Computed values

Compound & System & Functional & Remark & Shortest bond length Ti-Si [Å] & Longest bond length Ti-Si [Å] & Bond length Ti-Cl (to the adsorbate) [Å] & Bond length Ti-Mo (to the adsorbate) [Å] \\
\hline
pristine (001) facet of C54-type TiSi$_{2}$ & surface Ti atom (bonded to 8 Si, and to Cl and Mo of the adsorbate; level with the adsorbate-free surface's top heavy atom; one of 2 alike) beside intact adsorbed MoCl5, θ = 0.64 nm⁻² & r2SCAN+rVV10 & the thin slab distorts; the surface is metastable, as it has a lower form; at best metastable, as a reacted form is lower & 2.58 & 2.83 & 2.34 & 3.12 \\